Simulation summary

Formula	System	Method	Remark	Result
decomposition of surface-bound Si2H6 to surface-bound SiH3SiH2 and H on Ru(10-15) with 8.9 coadsorbed O atoms per nm²	1.35 nm² cell	rev-vdW-DF2	this method missed its lab check on clean surfaces' barriers; it may split as it lands; the search may have missed a lower arrangement of the layer; the barrier may be too low, as DFT didn't follow the whole path	forward barrier E_a,fwd, referenced to the adsorbed reactant 0.06 eV
decomposition of adsorbed HCOOH to adsorbed HCO and adsorbed OH on the Rh(100) surface	-	r2SCAN+rVV10//rev-vdW-DF2	the same calculation in rev-vdW-DF2 missed its lab check	forward barrier E_a,fwd, referenced to the adsorbed reactant 0.15 eV; transition-state energy relative to the gas-phase reactant -0.83 eV
the reaction Ir(MeCp)(chd)* → Ir(chd)* + (MeCp)* on Ir(211) precovered with 7.7 O per nm²	1.82 nm² cell, chd: 1,3-cyclohexadiene	rev-vdW-DF2	this method missed its lab check on clean surfaces' barriers; an adsorbate's ring lies on the surface, and has nearly left its metal; an adsorbed state may be short-lived	forward barrier E_a,fwd, referenced to the adsorbed reactant 0.00 eV